DFT results

hexagonal YFrTe2 [No. 194] by r2SCAN -> CBM effective mass 0.49 m_0